Q: What does DFT (r2SCAN) give for a (101) slab of Al2CS (I-42d, tetragonal) (a half layer of S termination above Al)?
A: The WF is 5.06 eV.

Task: estimate the DFT (r2SCAN) result for a (10-12) slab of CaCuSb (P63/mmc, hexagonal) (CuSb termination above 2 Ca).
Answer: WF 3.46 eV

Q: What does DFT (r2SCAN) give for a (100) slab of YNiSb (F-43m, cubic) (a half layer of Ni termination above YSb)?
A: The WF is 3.35 eV.

Task: estimate the DFT (r2SCAN) result for a (001) slab of TiW (Amm2, orthorhombic) (Ti3W termination above Ti).
Answer: WF 4.50 eV

Task: estimate the DFT (r2SCAN) result for a (111) slab of cubic perovskite BaMoO3 (Pm-3m, cubic) (Mo termination above BaO3).
Answer: WF 2.77 eV

Task: estimate the DFT (r2SCAN) result for a (100) slab of PrTi2Al20 (Fd-3m, cubic) (4 Al termination above Al).
Answer: WF 4.35 eV

Q: What does DFT (r2SCAN) give for a (101) slab of LaFe2P2 (I4/mmm, tetragonal) (P termination above Fe)?
A: The WF is 4.29 eV.

Q: What does DFT (r2SCAN) give for a (100) slab of Ti4P3 (I-43d, cubic) (a half layer of P termination above 2 Ti)?
A: The WF is 4.16 eV.

Q: What does r²SCAN+rVV10 give for a (101) slab of ordered CdSn0.5Ge0.5As2 (I-4, tetragonal) (a half layer of Cd termination above As)?
A: The WF is 4.01 eV.

Task: estimate the DFT (r2SCAN) result for a (001) slab of LaMgNiSn2 (P4/nmm, tetragonal) (Sn termination above La).
Answer: WF 4.50 eV

Q: What does r²SCAN+rVV10 give for a (201) slab of AsTeSe4 (C2/m, monoclinic) (a half layer of Te termination above Se)?
A: The WF is 4.72 eV.

Q: What does DFT (r2SCAN) give for the (201) surface of MgHf2Pt2 (P4/mbm) (ending in Pt over Hf)?
A: The WF is 3.93 eV.